RPBE on r2SCAN geometries run on TaN (P-6m2), Cd migration by the vacancy mechanism, on Ta's site, paired with a vacancy of Ta, rich limits set by the pure elements or spontaneous vacancies, ignoring other compounds (remark: the same calculation in r2SCAN missed its lab check; diffusion in real samples may be far faster) finished: activation energy of diffusion with equilibrium vacancies (Ta-rich) = 5.86 eV, activation energy of diffusion with equilibrium vacancies (N-rich) = 3.97 eV
PBEsol on r2SCAN geometries run on hexagonal titanium diboride (TiB2) (P6/mmm), Ga diffusion via vacancies, Ti-site species + V_Ti pair, chemical-potential range cut off by elemental precipitation or spontaneous vacancies, stability against other compounds not imposed (remark: the same calculation in r2SCAN missed its lab check; may not be converged with the cell's size; an upper bound; diffusion in real samples may be far faster) finished: activation energy of diffusion with equilibrium vacancies (Ti-rich) = 10.75 eV, activation energy of diffusion with equilibrium vacancies (B-rich) = 7.36 eV
RPBE on r2SCAN geometries run on Ni2Al3 (P-3m1), Mo migration by the vacancy mechanism, on Ni's site, paired with a vacancy of Ni, rich limits set by the pure elements or spontaneous vacancies, ignoring other compounds (remark: the same calculation in r2SCAN missed its lab check; an upper bound; diffusion in real samples may be far faster) finished: activation energy of diffusion with equilibrium vacancies (Ni-rich) = 3.38 eV, activation energy of diffusion with equilibrium vacancies (Al-rich) = 1.89 eV
PBEsol on r2SCAN geometries run on W2C (P-31m), Ir migration by the vacancy mechanism, on W's site, paired with a vacancy of W, rich limits set by the pure elements or spontaneous vacancies, ignoring other compounds (remark: the same calculation in r2SCAN missed its lab check; diffusion in real samples may be far faster) finished: activation energy of diffusion with equilibrium vacancies (W-rich) = 4.35 eV, activation energy of diffusion with equilibrium vacancies (C-rich) = 4.25 eV
optB86b-vdW on r2SCAN geometries run on ZrN (Fm-3m), Cd migration by the vacancy mechanism, on Zr's site, paired with a vacancy of Zr, rich limits set by the pure elements or spontaneous vacancies, ignoring other compounds (remark: the same calculation in r2SCAN missed its lab check; diffusion in real samples may be far faster) finished: activation energy of diffusion with equilibrium vacancies (Zr-rich) = 6.80 eV, activation energy of diffusion with equilibrium vacancies (N-rich) = 3.98 eV
optB86b-vdW on r2SCAN geometries run on tetragonal moly disilicide (MoSi2) (I4/mmm), Co diffusion via vacancies, Mo-site species + V_Mo pair, chemical-potential range cut off by elemental precipitation or spontaneous vacancies, stability against other compounds not imposed (remark: the same calculation in r2SCAN missed its lab check; may not be converged with the cell's size; an upper bound; a lower path may be missing; diffusion in real samples may be far faster) finished: activation energy of diffusion with equilibrium vacancies (Mo-rich) = 9.20 eV, activation energy of diffusion with equilibrium vacancies (Si-rich) = 7.83 eV
r2SCAN run on orthorhombic titanium disilicide (TiSi2) (Cmcm), Rh diffusion via vacancies, replacing silicon, paired with a silicon vacancy, axes a < c < b, rich limits from the pure elements or spontaneous vacancy formation, competing compounds not considered (remark: this method missed its lab check; diffusion in real samples may be far faster) finished: activation energy of diffusion with equilibrium vacancies (Ti-rich) = 1.39 eV, activation energy of diffusion with equilibrium vacancies (Si-rich) = 2.09 eV
optB86b-vdW on r2SCAN geometries run on orthorhombic titanium monosilicide (TiSi) (Pnma), Ag diffusion via vacancies, Ti-site substitution plus Ti vacancy, b < c < a cell convention, element-rich limits at the elemental phases or spontaneous vacancy onset, ignoring other compounds (remark: the same calculation in r2SCAN missed its lab check; diffusion in real samples may be far faster) finished: activation energy of diffusion with equilibrium vacancies (Ti-rich) = 6.05 eV, activation energy of diffusion with equilibrium vacancies (Si-rich) = 4.51 eV
r2SCAN run on cubic zirconium(IV) carbide (ZrC) (Fm-3m), Ni diffusion via vacancies, Zr-site species + V_Zr pair, chemical-potential range cut off by elemental precipitation or spontaneous vacancies, stability against other compounds not imposed (remark: this method missed its lab check; a lower path may be missing; diffusion in real samples may be far faster) finished: activation energy of diffusion with equilibrium vacancies (Zr-rich) = 9.23 eV, activation energy of diffusion with equilibrium vacancies (C-rich) = 8.08 eV
PBEsol on r2SCAN geometries run on Pd2Si (P-62m), Cd migration by the vacancy mechanism, on Pd's site, paired with a vacancy of Pd, rich limits set by the pure elements or spontaneous vacancies, ignoring other compounds (remark: the same calculation in r2SCAN missed its lab check; diffusion in real samples may be far faster) finished: activation energy of diffusion with equilibrium vacancies (Pd-rich) = 3.02 eV, activation energy of diffusion with equilibrium vacancies (Si-rich) = 1.87 eV
RPBE on r2SCAN geometries run on cubic aluminium (Al) (Fm-3m), Cd diffusion via vacancies, substituting for Al, as a complex with a vacant Al site (remark: the same calculation in r2SCAN missed its lab check on differences between solutes) finished: activation energy of diffusion with equilibrium vacancies = 1.02 eV, activation energy of diffusion at a fixed vacancy concentration = 0.48 eV
PBEsol on r2SCAN geometries run on tetragonal Ru2Al3 (I4/mmm), Au diffusion via vacancies, Ru-site species + V_Ru pair, chemical-potential range cut off by elemental precipitation or spontaneous vacancies, stability against other compounds not imposed (remark: the same calculation in r2SCAN missed its lab check; an upper bound; diffusion in real samples may be far faster) finished: activation energy of diffusion with equilibrium vacancies (Ru-rich) = 5.57 eV, activation energy of diffusion with equilibrium vacancies (Al-rich) = 3.89 eV